Calculated properties

[DFT-HSE06] (100) Pd₈Cu₂In surface (space group C2/m, No. 12), 6.6 Å film: work function = 4.75 eV
[DFT-HSE06] CaYZn4 (space group Immm), (100) surface, 4.4 Å film: work function = 3.44 eV
[vdW-DF-cx] (100) Nb₂Se surface (space group C2/m, No. 12), 6.9 Å film: work function = 3.65 eV
[PBEsol+SOC] CrIrGa2 (space group Fm-3m), (110) surface, 4.3 Å film: work function = 4.73 eV
[DFT-r2SCAN] HfAgGe2 (space group P4/nmm), (101) surface, 7.1 Å film (remark: doubtful): work function = 4.79 eV
[DFT (LDA)] (110) CaSc₄Zn₅ surface (space group P4/mmm, No. 123), 4.7 Å film: work function = 3.58 eV
[TASK] (100) orthorhombic TiPd martensite surface, 13.6 Å film: work function = 3.67 eV
[r2SCAN+SOC] (110) TaW₂Mo surface (space group Fm3̄m, No. 225), 9.0 Å film: work function = 4.72 eV
[DFT-PBEsol] (010) Mn₂Al₃Si₂ surface (space group Cm, No. 8), 6.0 Å film: work function = 4.37 eV
[r2SCAN+rVV10] AlB2-type HfB2 (space group P6/mmm), (11-20) surface, 10.9 Å film: work function = 4.55 eV [measured: HfB2 (P6/mmm): work function 3.85 eV]
[BLYP] Y₂PtSi, (001)-oriented film, about 7 Å thick (on the ordered crystal's own axes): work function = 1.73 eV
[BEEF-vdW] (100) LaPdNiSb₂ surface (space group P4/nmm, No. 129), 9.1 Å film: work function = 4.23 eV
[DFT-PBEsol] Sc₂Ni₂In, (100)-oriented film, about 7 Å thick (on the ordered crystal's own axes), with Cu for the outermost Ni: work function = 3.62 eV
[DFT-PBEsol] (100) Pd₃AsSe surface (space group C2/m, No. 12), 15.3 Å film: work function = 4.70 eV
[DFT-PBEsol] (010) Fe₂Pt₂PdNi surface (space group Cm, No. 8), 7.6 Å film: work function = 5.04 eV
[DFT (LDA)] (010) ordered Ta₀.₅Nb₀.₅P surface (space group Pc, No. 7), 4.7 Å film (remark: doubtful): work function = 4.71 eV